DFT results

| Crystal | Symmetry | System | Functional | Remark | Result |
|---|---|---|---|---|---|
| bixbyite In<sub>2</sub>O<sub>3</sub> | - | nitrogen–fluorine complex (N<sub>O</sub>–F<sub>O</sub>), charge +1, spin 1/2, about C1 symmetry, nucleus: In with 5 O at 2.09 to 2.21 Å and 1 N at 2.54 Å, 2.54 Å from the atom with the most spin | HSE06 | the sign means little, as η is near 1 | quadrupolar coupling constant C<sub>Q</sub> of ¹¹⁵In -122 MHz; quadrupole asymmetry parameter 0.96 |
| monoclinic Ga1 In1 O4 Zn1 | P2/m | oxygen–magnesium complex (O<sub>i</sub>–Mg<sub>Zn</sub>), Ga and Zn ordered in rows, charge +1, spin 1/2, about Cs symmetry, nucleus: In with 6 O at 2.08 to 2.24 Å, 2.23 Å from the atom with the most spin, mean of 2 alike | DD-PBE0 on HSE06 geometries | - | quadrupolar coupling constant C<sub>Q</sub> of ¹¹⁵In 195 MHz; Voronoi spin population of the atom -0.001 electrons |